Simulation summary

## monoclinic ZrO2 [P21/c], Nb on Zr's site next to Sc on Zr's site, charge +1, spin 1/2, about C1 symmetry, nucleus: Sc with 7 O at 2.12 to 2.31 Å, part of the defect, 2.2 Å from the atom with the most spin
DD-PBE0 on HSE06 geometries results
remark: not checked against measurements; a lower, rearranged state exists
nuclear quadrupole coupling constant of ⁴⁵Sc: 14.3 MHz